Computed values

compound & functional & closest Ga-Ga contact distance [Å] & d$_{min}$(Ga-O) [Å] & closest O-O contact distance [Å] \\
\hline
(-301) interface between twin-related β-Ga$_2$O$_3$ domains & DFT (r2SCAN) & 3.04 & 1.80 & 2.42 \\